Simulation summary

[r2SCAN meta-GGA] Zn₂In₂Sn (space group No. 127): volume = 22.1 Å³ per atom
[r2SCAN meta-GGA] PdAu₅Zn₄ (space group No. 123): volume = 15.7 Å³ per atom
[r2SCAN + SOC] C₄H₁₀N₈O₆Sr (space group No. 2): valence-band spin splitting = 0.00 meV, α (VB spin splitting) = 0.00 eV Å, SOC-induced conduction-band spin splitting = 0.00 meV, conduction band spin splitting parameter αc = 0.00 eV Å
[r2SCAN+rVV10] C6H4LiNO3 (space group C2/c): rate of change of the band gap with pressure = -62.3 meV/GPa, calculated volumetric deformation potential of the energy gap = 0.98 eV, calculated direct-gap volume deformation potential aV = 1.24 eV, bulk modulus under hydrostatic loading = 15.7 GPa
[r2SCAN meta-GGA] YMg4In2 (space group P42/mnm): avg. Bader vol. (Y) = 20.5 Å3, avg. Bader vol. (Mg) = 10.7 Å3, avg. Bader vol. (In) = 52.5 Å3
[r2SCAN meta-GGA] Sr₃Mg₇Ge₄ (space group No. 12): imaginary dielectric function ε2 (interband only) at 0.5 eV = 20, imaginary dielectric function ε2 (interband only) at 0.75 eV = 20, imaginary dielectric function ε2 (interband only) at 1 eV = 23, imaginary dielectric function ε2 (interband only) at 1.25 eV = 17, imaginary dielectric function ε2 (interband only) at 1.5 eV = 25, imaginary dielectric function ε2 (interband only) at 2 eV = 20
[r2SCAN meta-GGA] Gd₅Y₁₁O₂₄ (space group No. 1): G-modulus = 63.5 GPa, Young modulus = 166 GPa, transverse contraction ratio = 0.31, mass per unit volume = 5.87 g cm⁻³, bulk modulus under hydrostatic loading = 146 GPa, universal elastic anisotropy (AU) = 0.11
[r2SCAN+rVV10] Sr₃AlBi₃ (space group No. 64): rate of change of the band gap with pressure = -42.8 meV/GPa, calculated volumetric deformation potential of the energy gap = 1.48 eV, calculated direct-gap volume deformation potential aV = 1.48 eV, bulk modulus under hydrostatic loading = 34.6 GPa
[r2SCAN + SOC] ditellurium pentoxide (space group No. 4): valence-band spin splitting = 5 meV, SOC-induced conduction-band spin splitting = 9 meV, conduction band spin splitting parameter αc = 0.11 eV Å
[r2SCAN meta-GGA] Ba₃AuZn (space group No. 11): volume = 42.3 Å³ per atom
[r2SCAN+rVV10] ordered Rb₀.₄Li₀.₆Br (space group No. 12): formation energy per atom = -1.84 eV atom⁻¹
[r2SCAN+U] Li4MnV3O8 (space group C2/m): valence-band hole effective mass at an angle of 26° to the reciprocal axis a* = 1.8 m_0, mh* (∥ b) = 5.8 m_0, hole effective mass mh* at 11° to the [10−1] axis = 18 m_0
[r2SCAN meta-GGA] Ca₂Pd₉Sn₃ (space group No. 63): EFG Vzz (Ca) = 1.22 ×10²¹ V/m², EFG asymmetry (Ca) = 0.96, absolute value of the nuclear quadrupole coupling constant of calcium = 1.20 MHz, highest-frequency Ca NQR line = 0.232 MHz
[r2SCAN meta-GGA] MgZr4Ru5 (space group P4/mmm): reflectance dip wavelength = 540 nm, dip reflectivity R_dip = 47 %
[r2SCAN meta-GGA] La₃InSn₃ (space group No. 12): volume = 30.8 Å³ per atom
[r2SCAN+rVV10] C5HF4N (space group Pnma): electron occupation of the 2p subshell per fluorine atom = 5.3, occupied F 2p band center relative to the valence band maximum = -5.81 eV
[r2SCAN shifted to the HSE06 gap] ordered K₀.₂₅Na₀.₇₅F (space group No. 65): energy at which direct absorption first reaches 1 per micrometre = 8.28 eV, calculated offset of the absorption onset above the band gap = 0.06 eV, energy at which direct absorption first reaches 10 per micrometre = 8.81 eV, optical absorption coefficient for vertical transitions at a wavelength of 589 nm = 0.00 per μm, limiting efficiency of a 0.5-micrometre-thick solar cell based on the direct absorption spectrum = 0.0 %
[r2SCAN meta-GGA] Sc₂Pd₂Si₃ (space group No. 63): EFG Vzz (Pd) = -3.97 ×10²¹ V/m², EFG asymmetry (Pd) = 0.06, absolute value of the nuclear quadrupole coupling constant of palladium = 63.3 MHz, highest-frequency Pd NQR line = 19.0 MHz
[HSE06 hybrid DFT] CaAl4O7 (space group Pmn21): calculated E_gap = 5.57 eV
[r2SCAN+rVV10] Tl2InSbBr6 (space group R3): Bader partial charge averaged over Tl sites = 0.71 e, Bader partial charge averaged over In sites = 0.75 e, Bader partial charge averaged over Sb sites = 1.41 e, Bader partial charge averaged over Br sites = -0.60 e
[r2SCAN meta-GGA] Ti₃MnC₂As₂ (space group No. 156): imaginary dielectric function ε2 (interband only) at 0.5 eV = 57, imaginary dielectric function ε2 (interband only) at 0.75 eV = 41, imaginary dielectric function ε2 (interband only) at 1 eV = 35, imaginary dielectric function ε2 (interband only) at 1.25 eV = 29, imaginary dielectric function ε2 (interband only) at 1.5 eV = 22, imaginary dielectric function ε2 (interband only) at 2 eV = 18
[r2SCAN meta-GGA] PtGe₄ (space group No. 68): stiffness matrix element C11 = 180 GPa, stiffness matrix element C12 = 65.8 GPa, stiffness matrix element C13 = 41.1 GPa, stiffness matrix element C22 = 152 GPa, stiffness matrix element C23 = 78.5 GPa, stiffness matrix element C33 = 165 GPa
[r2SCAN meta-GGA] Sc₅ZrAl₄ (space group No. 123) (remark: metallic, and in good metals electrons carry most of the heat): K/μ = 1.80, longitudinal speed of sound = 6.30 km/s, sound velocity vT (shear mode) = 3.56 km/s, mean sound speed = 3.96 km/s, Debye temperature = 433 K, minimum lattice thermal conductivity κ_min = 1.0 W/m-K
[r2SCAN meta-GGA] SrLa₂MgIr (space group No. 123): shortest Mg–Ir distance = 2.71 Å, shortest La–Ir distance = 2.80 Å, shortest Sr–La distance = 3.90 Å